First-principles data

compound, symmetry, case, method, remark, result, measured
orthorhombic CuFe2O4, #74, -, r2SCAN+U, -, crystal density 5.34 g cm⁻³; formation energy with respect to competing phases 40 meV per atom, CuFe2O4 (spinel): density 5.42 g/cm³ (293 K)
monoclinic Fe7Al, #12, (111) surface, r2SCAN meta-GGA, -, surface energy 2.55 J m⁻², -
tetragonal LaNiB, #129, -, r2SCAN meta-GGA, the magnetic order is undecided, "largest atom-resolved magnetic moment 0.29 μ_B; saturation magnetization 0.00 T; magnitude of the spin polarisation of the Fermi-level density of states 0.00 %; lowest energy among non-FM spin configurations, referenced to FM -3 meV per magnetic atom", -
tetragonal TiTaF7, #107, -, r2SCAN+U+rVV10, -, volume 13.7 Å³ per atom, -
tetragonal YScMnNiIr, #139, -, r2SCAN meta-GGA, -, "largest atom-resolved magnetic moment 3.52 μ_B; saturation magnetization 0.00 T; magnitude of the spin polarisation of the Fermi-level density of states 0.00 %; lowest energy among non-FM spin configurations, referenced to FM -6 meV per magnetic atom", -
orthorhombic VTe2, #58, (210) surface, r2SCAN+rVV10, may be polar, surface energy 0.81 J m⁻², -
Sc3In3N2O2F20, P1, -, r2SCAN meta-GGA, -, volume 14.8 Å³ per atom, -
orthorhombic TiFeGe, #62, "double counting: fixed, bands: pbesol, kelvin: 600", "PBEsol+DMFT at 600 K with a fixed double counting, paramagnetic", -, DMFT gap in the paramagnetic phase 0.0 eV; DMFT mass enhancement 3.10; DMFT-calculated electronic heat capacity coefficient per f.u. 49.2 mJ/(mol K²); largest persistent on-site moment along one axis in the paramagnetic DMFT solution 1.50 μ_B; largest unscreened (instantaneous) local moment along one axis within DMFT 2.14 μ_B, -